Simulation summary

MgAu$_6$Sb [P4/mmm] / r2SCAN+rVV10 / cell volume per atom: 18.0 A^3/atom
CuPd2F6 [P42/mnm] / DFT-r2SCAN (remark: the magnetic order is undecided) / magnetic moment per atom: 0.00 Bohr magnetons per atom
Ca4MnO5 [I4/m] / r2SCAN+U / largest atomic magnetic moment: 4.33 Bohr magnetons / saturation magnetization: 0.00 T / energy of the lowest non-ferromagnetic order relative to the ferromagnetic state: -10 meV per magnetic atom
La$_3$Cu$_3$As$_4$ [I-43d] / DFT-r2SCAN / magnetic moment per atom: 0.00 Bohr magnetons per atom
CaMnF$_5$ [C2/c] / DFT-PBE / calculated band gap E$_g$: 0.89 eV
TlMnSe2 [P63/mmc] / DFT-r2SCAN / magnetic moment per atom: 1.01 Bohr magnetons per atom
MnCo$_2$CuC [P4/mmm] / DFT-r2SCAN / mass per unit volume: 7.53 g/cc / E$_{coh}$ per atom: 4.69 eV per atom / DOS at E$_F$: 0.51 per eV per atom
Ni$_4$CoO$_4$(PO$_4$) [I-4m2] / DFT-r2SCAN / mass per unit volume: 5.56 g/cc / E$_{coh}$ per atom: 5.00 eV per atom
Sr$_2$CrVN$_5$ [Cc] / DFT-r2SCAN / cell volume per atom: 14.8 A^3/atom
iridium trifluoride [R-3c], without spin polarization / DFT-r2SCAN / mass per unit volume: 8.56 g/cc / E$_{coh}$ per atom: 3.97 eV per atom
Cd$_2$Mn$_5$Fe$_2$S$_{10}$ [P1] / r2SCAN+rVV10 / magnetic moment per atom: 0.79 Bohr magnetons per atom
Rh$_2$TeS$_2$ [Pbcn] / DFT-r2SCAN / cell volume per atom: 17.9 A^3/atom